Calculated properties

MnLiSe₂ (space group Pbcn)
functional: r2SCAN
ρ_calc: 4.97 g/cm³
decomposition energy (negative if stable): 36 meV per atom
cohesive energy (E_coh): 3.46 eV per atom
density of states at the Fermi level: 0.22 per eV per atom

B19 nitinol
functional: r2SCAN
ρ_calc: 6.62 g/cm³
decomposition energy (negative if stable): 25 meV per atom
cohesive energy (E_coh): 5.04 eV per atom
density of states at the Fermi level: 0.80 per eV per atom
experiment: TiNi (phase not stated): density = 6.45 g/cm³ (55-Nitinol, near-equiatomic)

SnHg₂ (space group Fm3̄m)
functional: r²SCAN+rVV10
ρ_calc: 10.49 g/cm³
decomposition energy (negative if stable): 125 meV per atom
cohesive energy (E_coh): 1.53 eV per atom
density of states at the Fermi level: 0.36 per eV per atom

Fe₅CrTi₆N₂ (space group P4mm)
functional: r2SCAN
ρ_calc: 6.19 g/cm³
decomposition energy (negative if stable): 100 meV per atom
cohesive energy (E_coh): 5.23 eV per atom
density of states at the Fermi level: 0.43 per eV per atom

AgSc₂O₆P (space group P2/m)
functional: r²SCAN+rVV10
ρ_calc: 4.33 g/cm³
decomposition energy (negative if stable): 113 meV per atom
cohesive energy (E_coh): 6.06 eV per atom

CaSnC₂O₆ (space group P2₁)
functional: r2SCAN
ρ_calc: 3.61 g/cm³
decomposition energy (negative if stable): 106 meV per atom
cohesive energy (E_coh): 5.64 eV per atom

MnCoZn₂O₄ (space group P3m1)
functional: r²SCAN+U
ρ_calc: 5.25 g/cm³
decomposition energy (negative if stable): 15 meV per atom

PtO₇N₂ (space group P2₁)
functional: r²SCAN+rVV10
ρ_calc: 4.64 g/cm³
decomposition energy (negative if stable): 49 meV per atom
cohesive energy (E_coh): 3.86 eV per atom

Ba3V4Ag3 (space group C2/m)
functional: r2SCAN
ρ_calc: 5.74 g/cm³
decomposition energy (negative if stable): 61 meV per atom
cohesive energy (E_coh): 3.44 eV per atom
density of states at the Fermi level: 0.83 per eV per atom

Ta₇B₂ (space group I4̄m2)
functional: r2SCAN
ρ_calc: 15.79 g/cm³
decomposition energy (negative if stable): 27 meV per atom
cohesive energy (E_coh): 7.95 eV per atom
density of states at the Fermi level: 0.73 per eV per atom

RuCo₂BaO₅ (space group P6₃mc)
functional: r²SCAN+U
ρ_calc: 6.17 g/cm³
decomposition energy (negative if stable): 58 meV per atom

ZrTiGe2N5 (space group C2/m)
functional: r2SCAN
ρ_calc: 5.63 g/cm³
decomposition energy (negative if stable): 79 meV per atom
cohesive energy (E_coh): 5.59 eV per atom
density of states at the Fermi level: 0.14 per eV per atom